CaAuGa (Pnma, no. 62) by r²SCAN → energy liberated by reaction with solid Al 0.39 eV per Al atom, first-step mass gain due to Al uptake 17.6 %
Sc5In2Si (I4/mcm, no. 140) by r²SCAN (remark: the crystal is unstable) → energy liberated by reaction with solid Al 0.72 eV per Al atom
PtTl2 (I4/mcm) by r²SCAN (remark: the crystal is unstable) → energy liberated by reaction with solid Al 2.46 eV per Al atom
Y4In2O (I4/mmm, no. 139) by r²SCAN (remark: the crystal is unstable) → energy liberated by reaction with solid Al 1.91 eV per Al atom